DFT results

formula  space group  system  functional  remark  result
InGaZnO4 (amorphous)  -  O atom (bonded to 2 Ga and 1 Zn; 3.32 Å from the defect) at interstitial H (charge +1; as a hydroxyl; nearest metals In at 2.5 Å, Ga at 2.6 Å, Ga at 2.7 Å, Zn at 2.7 Å and In at 3.0 Å)  LAK on r2SCAN geometries  such values missed their lab check; a learned potential made the glass  C_Q(¹⁷O) 4.42 MHz
polar orthorhombic ZrO2 (space group 29) with a cation-site Si fraction of 6.25%  -  (111) film at +1% biaxial strain, one quasi-random Zr30Si2O64 cell, single domain, axis 1 the long one and 3 along the polarization as counted from fluorite  DFT (PBEsol)  not checked against measurements  d33,f along the film normal 0.84 pm/V
F/Si(111) at a coverage of one F on every top-layer Si atom  -  etch step (*Si)3SiF + HCl(g) → (*Si)2SiClF + *SiH (HCl breaking the Si-Si back bond), 1.15 nm² cell  r2SCAN+rVV10  this method missed its lab check on barriers  barrier height ΔE‡ above the adsorbed pre-reaction complex 1.76 eV; relative TS energy (separated reactants = 0) 1.65 eV; reverse barrier height 1.82 eV; overall energy barrier (largest rise from any state to a later one) 1.76 eV
bare Ge(100), with buckled dimers (p(2×2))  -  Cl atom (in Cl3Si; bonded to Si; one of 3 alike) of reacted SiCl4 (split into Cl3Si (on Ge) and Cl (on Ge)), coverage 0.78 per nm²  PBEsol ΔSCF on r2SCAN+rVV10 geometries  its lab check passed, but had no case like this; other products may be lower  Cl 2p3/2 binding energy (referenced to the vacuum level of the adsorbate-free surface, calibrated to one measured line) 204.46 eV
substitutional N on the O site in amorphous In-Zn-O (In:Zn = 1:1)  -  at an O site originally bonded to In at 2.08 Å, In at 2.09 Å, In at 2.26 Å, In at 2.33 Å  HSE06 hybrid DFT  a learned potential made the glass; not checked against measurements, and a related check on crystals missed; one site in one model; includes a lasting rearrangement of the glass  reaction energy ΔE for V_O (charge +2) + ½N2 → filled site (charge -1) with E_F at the conduction band minimum (negative if favourable) 2.12 eV
sinoite (disilicon dinitride oxide)  -  Li on the Si site  r2SCAN meta-GGA  -  nearest-neighbor Li-O distance (charge state -1) 1.72 Å; displacement of Li from the lattice site in charge state -1 0.20 Å; nearest-neighbor Li-O distance (charge state -2) 1.74 Å; displacement of Li from the lattice site in charge state -2 0.24 Å; nearest-neighbor Li-O distance (charge state -3) 1.78 Å; displacement of Li from the lattice site in charge state -3 0.11 Å
o-hafnia  Pca21, orthorhombic  C on the O site, charge -1, spin 1/2, on the O site with 4 Hf at a mean 2.18 Å, about C1 symmetry, nucleus: Hf with 6 O at 2.09 to 2.31 Å and 1 C at 2.21 Å, 2.21 Å from the atom with the most spin  r2SCAN on HSE06 geometries  the electron may be partly the host's own  net spin within the atom's Voronoi cell 0.040 electrons
aqueous-phase reaction of HF plus HCl with the low-k SiCOH model cluster Si(CH3)3–OSiH3 that breaks the Si–O bond  -  3 further explicit waters, etchant at 1 mol/L, its parts already together, direct path with no adduct  PBE0-D3(BJ)/SMD//B3LYP-D4  this method missed its lab check  effective activation Gibbs energy at 25 °C (maximum rise above the lowest preceding minimum, reactants included) 87.4 kJ/mol; log10 of the per-bond transition state theory rate in s⁻¹ at 25 °C with 1 M preformed etchant complex -2.5
amorphous SiO2 surface bearing 4.1 OH groups per nm²  -  reaction O-[C3H9Si]* + ZrCl4 → O-ZrCl3* + [C3H9Si]Cl at a full inhibitor layer of (dimethylamino)trimethylsilane (bound by SiMe3(NMe2) + H* → SiC3H9* + C2H7N; 2.8 per nm²), less one molecule per cell,, 1.45 nm² cell, gas at 10 Pa  transition-state theory on HSE06-D3(BJ)//r2SCAN+rVV10  not checked against measurements; one patch of a glass that a learned potential made; the slab has a lower form; with estimated vibrations  base-10 logarithm of the unimolecular rate constant from the adsorbed state in s⁻¹ at 250 °C -4.2
gaseous Mo(NtBu)H  -  name: (tert-butylimido)hydridomolybdenum  r2SCAN-D4//ωB97X-D3(BJ)  not checked against measurements; a ground state's spin is unsure  adiabatic electron affinity E_ea 0.60 eV; anion VDE 0.62 eV
C dangling bond (backed by three Si, a C adatom over a second-layer C) near the interface of nitrided SiO2 on the polar faces of 4H-SiC  -  0.5 Å into the amorphous SiO2 from interface 1, the Si face, (0001), of 4H-SiC against nitrided SiO2, total charge +1, reaction: C-H + H on an anion → bare C + H2  r2SCAN meta-GGA  one path at one site in one model; the bonds that change differ from those named; an end point may not be fully relaxed; more than one step, with one saddle converged; the path dips below its start; the reactants have a lower arrangement; the same calculation in HSE06 missed its lab check  forward barrier height 1.06 eV
In-doped Σ11 (332)[1-10] symmetric tilt grain boundary in bcc Mo  -  one solute atom per 0.93 nm²  r2SCAN meta-GGA  only its sign was checked against measurements  Rice-Wang change in work of separation per solute atom, solute left in its as-cleaved position (negative if embrittling) -1.13 eV; W_sep(segregated) − W_sep(clean), as-cleaved solute position -0.19 J/m²
ligand-exchange pathway from RhF6 + Al(CH3)2Cl to RhClF5 + Al(CH3)2F in the gas phase  -  -  ωB97X-D3(BJ)  -  distance between the Rh and F atoms of the reacting bond in the first reactant 1.81 Å; MBO(Rh–F) for the reacting bond in the first reactant 0.90; atomic charge of Rh in the first reactant from Hirshfeld population analysis 1.05 e; d(Al–Cl) of the reacting bond in the second reactant 2.11 Å; MBO of the reacting Al–Cl bond in reactant 2 1.14; Hirshfeld charge on Al in the second reactant 0.58 e
reaction H3PO4 + Ti(OH)3(OSi(OH)3) → Ti(OH)3(OP(O)(OH)2) + Si(OH)4 in aqueous solution  -  undissociated molecules at 1 mol/L in pure water, no explicit solvent  LC-ωPBE-D3(BJ)/SMD//B3LYP-D4  checked against only a few measurements  Gibbs free energy of reaction at 25 °C -10.1 kJ/mol
product complex of the gas-phase protolysis Ir(Me-amd)(CO)2 + N2H4 → Ir(NH2NH)(CO)2 + HMe-amd  -  singlet; HMe-amd: N,N'-dimethylacetamidine, Me-amd: N,N'-dimethylacetamidinate  ωB97X-D3(BJ)  -  H–N separation for the bond created by the reaction 1.03 Å; MBO of the H–N bond that forms in the reaction 0.92
reactant complex of the gas-phase reaction HfCp2Cl2 + B(OH)(OSiH3)2 → Hf(OB(OSiH3)2)Cp2Cl + HCl  -  singlet; second reactant: a molecular model of boron's hydroxyl; surface modeled: silica  ωB97X-D3(BJ)  -  length of the Hf–Cl bond that is cleaved in the reaction 2.44 Å; MBO of the Hf–Cl bond that breaks in the reaction 0.94; length of the H–O bond that is cleaved in the reaction 0.97 Å; MBO of the H–O bond that breaks in the reaction 0.85; Hf–O separation for the bond created by the reaction 3.94 Å; MBO of the Hf–O bond that forms in the reaction 0.04